First-principles data

formula & space group & system & theory & remark & result \\
\hline
copper & Fm-3m & free-standing (111) slab, 3.92 nm thick,, 19 atomic layers, 300 K, current along [10-1] & RPBE on rescaled r2SCAN geometries & not checked against measurements & ballistic conductance per width 57.5 G₀/nm; ballistic conductance per cross-sectional area 1.11 ×10¹⁵ S/m²; ratio to the bulk's ballistic conductance per area 0.989; ratio to the bulk's conductivity (at the same constant relaxation time) 0.936 \\
the gas-phase ion-pair formation e⁻ + AsMe2(NHMe) → AsMe(NHMe)⁺ + CH3⁻ + e⁻ & - & - & ωB97M-V//ωB97X-D3(BJ) & not checked against measurements & thermochemical threshold energy at 0 K 9.09 eV \\
amorphous Al2O3 surface bearing 7.2 OH groups per nm² & - & reaction [C2H5S2]* + MoO2Cl2 → Cl* + [C2H5S2]MoO2Cl at a full inhibitor layer of 1,2-ethanedithiol (bound by ethanedithiol + OH* → C2H5S2* + H2O; 2.7 per nm²), 1.11 nm² cell, gas at 10 Pa & transition-state theory on ωB97M-V//r2SCAN+rVV10 & not checked against measurements; an unconfirmed saddle; one patch of a glass that a learned potential made; the slab has a lower form; with estimated vibrations & Arrhenius activation energy of the reaction from the adsorbed state (400 °C) 0.57 eV; log10 of the rate constant of the reaction from the adsorbed state in s⁻¹ (400 °C) 8.9; log10 of the reaction probability per collision (400 °C) -2.0 \\
a-In–Ga–Zn–O with cation ratio In:Ga:Zn = 5:1:6 & - & Zn atom (neighbours O at 2.02, 2.06, 2.06, 2.11 and 2.12 Å; nearest metal Zn at 2.81 Å), defect-free, quenched sample 3 & LAK ΔSCF on r2SCAN geometries & not checked against measurements; a learned potential made the glass & core-level Zn 2p binding-energy shift (relative to its element's mean in the defect-free film) -0.12 eV \\
gas-phase ion-pair formation e⁻ + HfH(vinyl)3 → HfH(vinyl)2⁺ + C2H3⁻ + e⁻ & - & - & PBE0-D3(BJ)//ωB97X-D3(BJ) & not checked against measurements & thermochemical threshold energy at 0 K 9.31 eV \\
titanium monosilicide & Pnma & free-standing (100) slab, 0.65 nm thick,, 8 atomic layers, both faces Ti-terminated and cut 0.86 Å above the next Si layer & RPBE on rescaled r2SCAN geometries & - & density of states at the Fermi level 0.277 states/(eV atom) \\
amorphous TiO2 surface bearing 4.1 OH groups per nm² & - & tetrakis(dimethylamido)molybdenum adsorbed, 1.46 nm² cell & transition-state theory on optB88-vdW//r2SCAN+rVV10 & not checked against measurements; an electron probably moves on adsorption; one patch of a glass that a learned potential made & Arrhenius activation energy of molecular desorption (250 °C) 2.20 eV; log10 of the rate constant of molecular desorption in s⁻¹ (150 °C) -4.4; log10 of the rate constant of molecular desorption in s⁻¹ (250 °C) 0.7; log10 of the rate constant of molecular desorption in s⁻¹ (350 °C) 4.0; log10 of the rate constant of molecular desorption in s⁻¹ (450 °C) 6.5 \\
low-density a-InGaZnO4 (ρ = 5.53 g/cm³) & - & O atom (bonded to 2 In and 2 Zn; 3.33 Å from the defect) at an O vacancy holding two H (charge +2; as one H on metal and a hydroxyl; the missing O was bonded to 1 In, 1 Ga and 1 Zn; nearest metals Zn at 1.9 Å, In at 2.1 Å, Ga at 2.7 Å, Zn at 3.4 Å and Zn at 3.4 Å) & HSE06 on r2SCAN geometries & such values missed their lab check; a learned potential made the glass & quadrupole coupling C_Q of ¹⁷O -1.88 MHz \\
gaseous ReF2 & - & - & PBE0-D3(BJ) & - & energy of the quartet relative to the sextet 57.3 kJ/mol; energy of the broken-symmetry doublet relative to the sextet 83.9 kJ/mol \\
reaction Al(N(CH3)2)(Me-amd)* → Al(N(CH3)2)* + Me-amd* on Al-terminated RuAl(100) & - & Me-amd: N,N'-dimethylacetamidinate & RPBE//rev-vdW-DF2 & this method puts whole depositions too far uphill & reaction energy (each species adsorbed separately) -0.60 eV \\
a-SiO2 (1 OH per 6 Si, Si36O75H6 supercell) & - & one HF molecule, at one cell's bottleneck, in a ring of 9 Si and 9 O atoms, centred 2.14 Å from the nearest atom of the undisturbed glass, closest contact H to O 1.54 Å & transition-state theory on r2SCAN+rVV10 & not checked against measurements; the glass is a bond-switching model; may hold only below about 10^1 Pa; uncertain by an order of magnitude or more; a real film may be far more permeable & log10 of the permeability in mol/(m s Pa) (that cell's, dilute gas, 25 °C) -20.4 \\
one NO molecule on a suspended pristine bilayer of hexagonal SiO2 & - & - & HSE06-D3(BJ) on r2SCAN+rVV10 geometries & r2SCAN+rVV10 missed its lab check on the few such cases measured & adsorption energy (in its physisorption well on the way out, negative if bound) -0.118 eV; adsorption energy (in its physisorption well on the way in, negative if bound) -0.093 eV; energy relative to the free gas (in its well within the opening) 0.054 eV \\